DFT results

InGaAlP3 (space group #44) / HSE06@PBE / calculated band gap 2.12 eV
MgZnSiO4 (space group #74) / HSE06@PBE / calculated band gap 4.89 eV
In5GaAs6 (0 1 0) surface (space group #8), 19.5 Å film / PBE / calculated band gap 0.27 eV
VNiSi (1 1 0) surface (space group #216), 5.7 Å film / PBE / calculated band gap 0.00 eV